First-principles data

When Mg4B2S6O25 (P-3) is calculated with DFT-r2SCAN, the rms displacement at 298 K (O, c) is 0.107 Å and the rms displacement at 298 K (O, perpendicular to c) is 0.098 Å.
We ran DFT-r2SCAN on MgHfN2 (I41/amd, no. 141) and found that its rms displacement at 298 K (Mg, c) is 0.087 Å, its rms displacement at 298 K (Mg, perpendicular to c) is 0.063 Å, its rms displacement at 298 K (Hf, c) is 0.053 Å, its rms displacement at 298 K (Hf, perpendicular to c) is 0.055 Å, its rms displacement at 298 K (N, c) is 0.062 Å and its rms displacement at 298 K (N, perpendicular to c) is 0.060 Å.